Simulation summary

Q: What does r2SCAN give for interstitial H in amorphous InGaZnO4 (charge -1, as a hydroxyl whose O is bonded to Zn at 1.92 Å, Zn at 2.15 Å, In at 2.18 Å, with the next O 1.7 Å from H) (remark: a learned potential made the glass; this method's wavenumbers just missed their lab check)?
A: The O-H stretching vibration wavenumber without anharmonic correction is 3205 cm^-1, the oxygen–hydrogen bond length is 0.989 Å and the Bader charge of H is 0.62 e.